DFT results

Q: What does GGA-PBEsol give for NaIn3P2Te2 (No. 115) (-1% biaxial strain parallel to (001))?
A: The computed band gap is 0.3 eV.

Q: What does B1WC give for β-aluminum titanate (No. 63)?
A: The computed band gap is 4.5 eV.